Calculated properties

r²SCAN predicts that melilite-type MgBa2Ge2O7(101) surface has an ionisation energy of 5.42 eV.
HSE06 gives AgBi2Se3Cl (P21/m) a theoretical energy band gap of 1.10 eV.
r²SCAN+rVV10 gives Y3SbTe2 (Immm, #71) an average volume per atom of 29.2 A^3/atom.
r²SCAN+rVV10 predicts that the (10-13) surface of LiSn2Te3 (P-3m1) has a surface formation energy of 0.38 J m⁻².
r²SCAN predicts that RuAsTe (P2_1/c, #14) has an enthalpy of formation of -0.47 eV/atom.
r²SCAN gives Al2Fe3Ge (P6_3/mmc, #194) a G-modulus of 75 GPa and a Young's modulus E of 192 GPa.
HSE06 predicts that PbMg2SiP4 (I-4, #82) has a theoretical E_g^dir of 1.99 eV.
HSEsol predicts that spinel Rh2CdO4 has a net spin moment of 0.00 μ_B/atom.
Boltzmann equation in r²SCAN, with Hf's mass set to 96 predicts that MoHfSb4 (Cm, #8) (temperature: 300, mass of: Hf, mass: 96.0) has an average frequency-normalised phonon broadening at 300 K from Boltzmann transport in r2SCAN with a modified mass for one element of 0.67 %, a relative coherence contribution to the lattice thermal conductivity at 300 K (BTE, r2SCAN, one element's mass changed) of 0.74 %, a four-phonon scattering fraction for heat-carrying modes at 300 K from the Boltzmann transport equation with r2SCAN and an altered atomic mass for one element of 2.6 % and a mean free path above which phonons carry half of the heat at 300 K (Boltzmann transport equation, r²SCAN, altered mass for one element) of 51.0 nm.
r²SCAN predicts that La4CaSi3O13(0001) surface (P6_3, #173) (remark: may be polar) has a surface formation energy of 1.63 J m⁻².
r²SCAN gives GaRh3Ca2 (R-3m, #166) a bulk modulus K of 119 GPa.
r²SCAN predicts that Ba2Te (R-3m, #166) has a maximum local magnetic moment of 0.06 μ_B, a J_s of 0.00 T, a magnitude of the spin polarization at the Fermi level of 0.00 % and a lowest energy among non-FM spin configurations, referenced to FM of -14 meV per magnetic atom.
r²SCAN+rVV10 gives In3Au3Pd2(031) surface (Pbam, #55) a surface formation energy of 1.10 J m⁻².
r²SCAN gives Ga3ZnY4 (Imm2, #44) a G-modulus of 43 GPa and a Young's modulus E of 107 GPa.
r²SCAN predicts that Ca2SiSe4 (Pnma, #62) has an average volume per atom of 28.4 A^3/atom.
r²SCAN predicts that the (103) surface of Cr5SiB2 (I4/mcm) has a WF of 4.50 eV.
strained cells' levels (r²SCAN, without spin-orbit coupling) predicts that InSbSe (Pnma, #62) (temperature: 600, bands: hse06, carriers: holes, doping: 19) has a DP constant for holes of 1.4 eV.
r²SCAN predicts that Lu2O2S (P-3m1) has a CB to CB+1 separation ΔE at the CBM k-point of 2.65 eV, a minimum energy spacing between the highest and second-highest valence bands near the band edge of 0.00 eV, a minimum eigenvalue of the hole effective-mass tensor of 0.69 m_e, a highest hole effective mass in any crystal direction of 7.26 m_e, a splitting between the spin-up and spin-down valence band maxima of 0.00 eV and a VB1–VB2 splitting at the VBM of 0.00 eV.
r²SCAN with the coupling to phonons predicts that Cr2V3B6 (Cmmm, #65) has a Sommerfeld constant γ from r2SCAN of 17.55 mJ/(mol K²).
r²SCAN+rVV10 predicts that BeZnO2(210) surface (Pna2_1, #33) has a surface formation energy of 1.50 J m⁻².
r²SCAN predicts that Ta2Mo2C3 (R-3m) has a net spin moment of 0.00 μ_B/atom.
r²SCAN gives PbSb2O6-type strontium metaantimonate (P-31m, #162) a mass per unit volume of 5.42 g/cc, a formation energy with respect to competing phases of -104 meV/atom and a cohesive energy per atom of 4.74 eV/atom.
r²SCAN+rVV10 gives Ca2AsBr (R-3m, #166) a G-modulus of 23 GPa and a Young's modulus E of 58 GPa.
r²SCAN predicts that MoPrN2 (Pnma, #62) has a Λ_50 at 300 K (phonon BTE, r2SCAN) of 28.2 nm and a four-phonon scattering fraction for heat-carrying modes at 300 K from the Boltzmann transport equation with r2SCAN of 5.3 %.